Formula & Space group & Theory & Result \\
\hline
C12H8Br2CoN4 & #2 & r2SCAN+rVV10 & electron effective mass m_e* along the a direction 27 m₀ \\
SrCa5Te6 & C2/m & r2SCAN+rVV10 & effective mass of electrons at an angle of 5° to [101] 0.36 m₀; electron effective mass perpendicular to that direction 0.37 m₀ \\
CsLa3CCl6 & C2/m & r2SCAN+rVV10 & effective electron mass along a* 0.19 m₀; m_e* along c 1.3 m₀ \\
C13H10ClN3O3 & P-1 & r2SCAN+rVV10 & conduction-band effective mass 20° off the ac-plane normal 4.8 m₀; effective mass of electrons at an angle of 32° to [101] 6.3 m₀; effective mass of electrons at an angle of 16° to [11−1] 9.8 m₀ \\
Ca2[B3O3(OH)6](OH)·3H2O & #2 & DFT-r2SCAN & effective electron mass at 11° to the a* axis 0.55 m₀; effective mass of electrons at an angle of 14° to [01−1] 0.57 m₀; effective mass of electrons at an angle of 25° to [011] 0.60 m₀ \\
Cs3ZnCl5 & #140 & r2SCAN+rVV10 & m_e* in the ab plane 0.48 m₀; m_e* along c 0.43 m₀ \\
Rb2Bi2S3F2 & #12 & r2SCAN+rVV10 & electron effective mass along b 0.15 m₀; electron effective mass m_e* along the a direction 0.48 m₀ \\
KNaHfCl6 & #163 & r2SCAN+rVV10 & m_e* in the ab plane 11 m₀; m_e* along c 22 m₀ \\
Cu2S & #96 & DFT-r2SCAN & m_e* in the ab plane 0.30 m₀; m_e* along c 0.29 m₀ \\
Ra2ScO3F & #107 & DFT-r2SCAN & m_e* in the ab plane 0.45 m₀; m_e* along c 0.59 m₀ \\
C6H12N2O3 & #2 & r2SCAN+rVV10 & conduction-band effective mass along the [110] axis 2.1 m₀; out-of-plane (⊥ ab) electron effective mass m* 21 m₀; effective mass of electrons at an angle of 4° to [1−10] 45 m₀ \\
Bi6TcO12 & P-1 & DFT-r2SCAN & electron effective mass along b 0.65 m₀; effective electron mass at 3° to the a* axis 11 m₀; effective electron mass at 8° to the c direction 40 m₀ \\
Ca9B2C4Cl8 & #63 & DFT-r2SCAN & electron effective mass m_e* along the a direction 0.73 m₀; m_e* along c 0.92 m₀; electron effective mass along b 1.1 m₀ \\
SrLuIO6 & P-31c & DFT-r2SCAN & m_e* in the ab plane 0.61 m₀; m_e* along c 0.91 m₀ \\
NaSrLaF6 & #143 & DFT-r2SCAN & m_e* along c 19 m₀ \\
Mg6NiCoO8 & #123 & r2SCAN+U & m_e* in the ab plane 29 m₀ \\
α-TeI & #2 & r2SCAN+rVV10 & effective electron mass at 6° to the c direction 0.24 m₀; conduction-band effective mass at 8° to the b direction 0.28 m₀; effective electron mass at 9° to the a* axis 0.53 m₀ \\
BaNiSc2S4 & #63 & DFT-r2SCAN & electron effective mass m_e* along the a direction 0.59 m₀; electron effective mass along b 1.8 m₀; m_e* along c 1.9 m₀ \\
Fe(CO3)(O2) & #1 & r2SCAN+U+rVV10 & effective mass of electrons at an angle of 4° to [1−11] 11 m₀; effective mass of electrons at an angle of 18° to [111] 14 m₀ \\
BaHgF4 & #15 & DFT-r2SCAN & electron effective mass at 10° from the a axis 0.62 m₀; electron effective mass along b 0.68 m₀; electron effective mass at 10° from c* 0.76 m₀ \\
GaSnI2Cl & Cmcm & r2SCAN+rVV10 & m_e* along c 0.40 m₀; electron effective mass along b 0.46 m₀; electron effective mass m_e* along the a direction 0.56 m₀ \\
Li2MnBr6 & #162 & r2SCAN+U+rVV10 & m_e* in the ab plane 3.7 m₀; m_e* along c 1.7 m₀ \\
SrCa2VF8 & #10 & r2SCAN+U & effective electron mass at 4° to the c direction 0.57 m₀; electron effective mass along b 0.58 m₀; effective electron mass at 4° to the a* axis 0.65 m₀ \\
C16H18CuO10 & P-1 & r2SCAN+rVV10 & conduction-band effective mass at 15° to the b direction 30 m₀ \\